DFT results

LDA gives a substitutional gold impurity at the palladium site (Au_Pd) (site 2 of 2) in TiAl3-type Pd3Ta (1 of 27 replaced) an average DOS within approximately ±0.4 eV of the Fermi level of 0.415 states/eV per atom.

HSE06 predicts that Pb substituting for Sn in Ag5Sn in R32 (25% Pb) has an average DOS within approximately ±0.4 eV of the Fermi level of 0.255 states/eV per atom.